Simulation summary

DFT-r2SCAN run on AuLa2Pd3Sb4 (space group No. 115) finished: reflectance (450 nm) = 50 %, reflectance (550 nm) = 53 %, reflectance (633 nm) = 52 %, reflectance (650 nm) = 51 %
DFT-r2SCAN run on PbBi3O7 (space group C2221) finished: field gradient Vzz (Pb) = 12.8 ×10²¹ V/m², field gradient's asymmetry (Pb) = 0.58
DFT-r2SCAN run on Au3La2Rh (space group No. 25) finished: energy of formation = -0.79 eV/atom
r2SCAN+rVV10 run on Cs2HgTe2 (space group I4/mmm) finished: mean electron mass = 0.43 m_e